Q: What does r2SCAN meta-GGA give for the (100) surface of Ni2InBi [Pmn21] (4.1 Å film) (remark: doubtful: it includes the strain energy of another functional's geometry)?
A: The surface energy γ is 0.7 J m-2.

Q: What does rev-vdW-DF2 give for an ultrathin sheet of ordered In₀.₂₅Ga₀.₇₅Se [#8] (2-layer) (remark: doubtful)?
A: The valence band maximum below the vacuum level is 5.8 eV.

Q: What does DFT (PBEsol) give for the (100) surface of MgCdZnO3 [Imm2] (10.0 Å film)?
A: The surface energy γ is 1.1 J m-2.

Task: estimate the DFT-LDA result for PbSi₇(112̄0) surface [#160] (9.9-Å-thick slab) (remark: doubtful: it includes the strain energy of another functional's geometry).
Answer: surface energy γ 1.2 J m-2